Crystal & Space group & Theory & Remark & Result \\
\hline
monoclinic TlCaMnCl₅ & C2/c, monoclinic & r²SCAN+U+rVV10 & - & magnetic moment per atom 0.00 μ_B/atom \\
monoclinic Ag₂Au₂Ga₃ & C2/m, monoclinic & r2SCAN meta-GGA & metallic, and in good metals electrons carry most of the heat & bulk modulus divided by modulus of rigidity 4.04; P-wave velocity V_P 3.25 km/s; transverse elastic wave velocity v_t 1.40 km/s; mean acoustic wave velocity 1.58 km/s; Debye temperature θ_D 179 K; minimum phonon thermal conductivity 0.49 W m⁻¹ K⁻¹ \\
trigonal BaTaAsO₆ & P312, trigonal & r2SCAN meta-GGA & - & G 44.7 GPa; elastic modulus (E) 118 GPa; Poisson ratio (ν) 0.32; mass per unit volume 6.14 g/cm³; bulk modulus of elasticity 97.1 GPa; universal elastic anisotropy index 1.6 \\
Na5AlO4 & Pmmn & r2SCAN meta-GGA & - & avg. Bader charge (Na) 0.84 e; avg. Bader charge (Al) 2.53 e; avg. Bader charge (O) -1.68 e \\
trigonal Ag₇Au₃Sb & P3m1, trigonal & r2SCAN meta-GGA & - & interband contribution to ε_2 at 0.5 eV 134; interband contribution to ε_2 at 0.75 eV 83; interband contribution to ε_2 at 1 eV 41; interband contribution to ε_2 at 1.25 eV 26; interband contribution to ε_2 at 1.5 eV 22; interband contribution to ε_2 at 2 eV 10 \\
cubic Ce₃Sn & Pm3̄m, cubic & r2SCAN meta-GGA & - & formation energy per atom -0.52 eV atom⁻¹ \\
HfZrCo2 & P4/mmm & r2SCAN meta-GGA & - & 5d-projected local density of states at the Fermi level per eV per hafnium atom 0.51; 4d-projected local density of states at the Fermi level per eV per zirconium atom 0.60; 3d-projected local density of states at the Fermi level per eV per cobalt atom 0.16 \\
ZnGeO3 & Amm2 & r2SCAN meta-GGA & - & abs(C_Q) for Ge 53.4 MHz; highest Ge NQR frequency 8.89 MHz \\
AgHg2InSe4 & I-42m & r²SCAN+rVV10 & - & bulk modulus divided by modulus of rigidity 4.24; P-wave velocity V_P 3.12 km/s; transverse elastic wave velocity v_t 1.32 km/s; mean acoustic wave velocity 1.50 km/s; Debye temperature θ_D 146 K; minimum phonon thermal conductivity 0.35 W m⁻¹ K⁻¹ \\
Mn6Ga5Al & Cmmm & r2SCAN meta-GGA & - & average volume per atom 14.1 Å3/atom \\
tetragonal LaMg₂GaSn & I4mm, tetragonal & r2SCAN meta-GGA & - & average atomic basin volume of lanthanum from Bader analysis 26.1 Å3; average atomic basin volume of magnesium from Bader analysis 7.9 Å3; average atomic basin volume of gallium from Bader analysis 38.2 Å3; average atomic basin volume of tin from Bader analysis 43.5 Å3 \\
trigonal LiMgMoF₆ & P3̄1c, trigonal & r²SCAN+U shifted to the HSE06 gap & - & refractive index perpendicular to the c axis at 589 nm 1.58; index of refraction for c-polarized light (589 nm) 1.55 \\